r2SCAN run on La-Au-Bi compound LaAu₃Bi in No. 63 finished: interband ε_2 at 0.5 eV = 65, interband ε_2 at 0.75 eV = 44, interband ε_2 at 1 eV = 37, interband ε_2 at 1.25 eV = 30, interband ε_2 at 1.5 eV = 22, interband ε_2 at 2 eV = 18
r2SCAN run on hafnium gold arsenide Hf₆AuAs₂ in No. 189 finished: arsenic electric field gradient (V_zz) = 0.19 ×10²¹ V/m², η_Q(As) = 0.00, As quadrupolar coupling magnitude = 1.40 MHz, highest As NQR frequency = 0.700 MHz
r2SCAN run on calcium hafnium tin nitride Ca₂HfSnN₄ in No. 10 finished: volume = 13.1 Å^3/atom
r2SCAN shifted to the HSE06 gap run on zinc beryllium oxide ZnBeO₂ in No. 122 finished: long-wavelength index of refraction = 1.82, high-frequency dielectric constant ε_∞ = 3.31, n at 589 nm = 1.84, long-wavelength Δn = 0.020, optical anisotropy Δn (589 nm) = 0.022, Abbe number V_d = 47